We ran r²SCAN on F on O's site next to P on Si's site in HfSiO4 [I41/amd] (charge -4, C1 symmetry, local vibrational mode: the highest of 3, mainly a stretch of O-P, in a phonon gap) and found that its vibration angle of the defect's P atom with respect to the c-axis is 76 °. We ran r²SCAN on a substitutional P impurity at the C site neighboring a substitutional Cl impurity at the C site in 4H-silicon carbide [No. 186] (4H polytype, charge 0, Cs symmetry, local vibrational mode: the highest of 3, mainly a stretch of Si-P, in a phonon gap) and found that its vibration angle of the defect's P atom with respect to the c-axis is 64 °.